| Formula | Space group | Case | Functional | Remark | Result |
|---|---|---|---|---|---|
| rutile tin dioxide | - | V_Sn-mediated Hf_Sn diffusion, -4 charge state | RPA+ on r²SCAN's orbitals | r2SCAN's barrier changed by -0.36 eV from the smaller supercell to the larger, so it may not be converged in the cell's size; this method missed its lab check | activation energy for migration along [0 0 1] 3.45 eV |
| β-gallium oxide | - | interstitial N diffusion, +3 charge state | RPA+ on HSE06's orbitals | this method missed its lab check | activation energy for migration along [0 1 0] 0.64 eV |
| polar orthorhombic hafnium oxide | - | V_Hf-mediated La_Hf diffusion, -5 charge state | RPA+ on r²SCAN's orbitals | The r2SCAN search in 96 sites also met a path whose top is at only about 2.7 eV; this method missed its lab check | ΔE_m for migration in the (0 1 0) plane 3.28 eV |
| tetragonal tin monoxide | P4/nmm | interstitial Ag diffusion, +1 charge state | r²SCAN | - | ΔE_m for migration in the (0 0 1) plane 0.41 eV; upper-bound estimate of the three-dimensional migration energy barrier 2.53 eV |
| distrontium cuprate | Immm | O vacancy hopping, ion charge: -2, path: the easiest | HSE06 on a learned potential's paths | - | activation energy for migration 0.92 eV |
| InGaAs2 | - | La migration by the interstitial mechanism, ordered zinc-blende, charge +3 | r²SCAN | - | ΔE_m for migration in the (0 0 1) plane 0.78 eV |
| Sr2CoSbO6 | C2/m | Sr vacancy hopping, ion charge: 2, path: the easiest | HSE06 on a learned potential's paths | - | activation energy for migration 2.73 eV |
| ordered Hf0.25Ti0.75N | Pm-3m | N vacancy hopping, path: the easiest | r²SCAN on a learned potential's paths | - | activation energy for migration 2.93 eV |
| rutile germanium dioxide | P42/mnm | V_Ge-mediated In_Ge diffusion, -5 charge state | HSE | The guest and the vacancy have formal charges of one sign, so they may repel, and be kept together only by the definition | migration barrier E_m in the [1 -1 0] direction 2.77 eV; energy of the highest saddle point for an impurity jump 2.07 eV |
| Y2O3 | - | F migration by the interstitial mechanism, bixbyite, charge -1 | CCSD(T) embedded in RPA+ | this method missed its lab check | 3D migration barrier 2.01 eV |
| SiO2 | P3221 | C migration by the interstitial mechanism, α-quartz, charge 0 | r²SCAN | The r2SCAN search in 72 sites also met a path whose top is at only about 2.5 eV; The lowest form's or the saddle's largest moves, in the smaller cell and then in HSE06, add up to over 0.8 Å, so HSE06's value is less sure; At the saddle that sets its barrier, HSE06 distorts the whole of the smaller supercell about twice as far as r2SCAN does | 3D migration barrier 3.36 eV |
| MoRu7 | P-6m2 | Ru vacancy hopping, path: the easiest | r²SCAN on a learned potential's paths | - | activation energy for migration 2.13 eV |